We ran r2SCAN+rVV10 on In4TeSe2 (#58) and found that its compression modulus is 34 GPa.

We ran DFT-r2SCAN on niobium diboride (#166) and found that its compression modulus is 275 GPa.